Calculated properties

1. free-standing (001) slab of polar orthorhombic (Pca21) HfO₂ with 6 cation layers, polar axis c, with 1 HCl taken up on each face per 26 Å² cell, faces named by its polarization as cut: PBEsol on r2SCAN+rVV10 geometries (remark: not checked against measurements) energy of the uncleaved crystal above the bulk monoclinic phase (space group P21/c) 60.0 meV per cation
2. unsupported 3-cation-layer ZrO₂ (110) slab cleaved from the tetragonal P42/nmc phase, indexed on a 3.6 × 3.6 × 5.2 Å cell, bare: r2SCAN+rVV10 (remark: not checked against measurements) energy of the uncleaved crystal above the bulk monoclinic phase (space group P21/c) 60.9 meV per cation